{"compound": "AgCrSe4Zr", "space_group": "P2/m, no. 10", "method": "DFT-PBE", "theoretical gap between filled and empty levels [eV]": 0.093}
{"compound": "Hf2O8TiZr", "space_group": "C222, no. 21", "method": "DFT-PBE", "static dielectric constant": 24}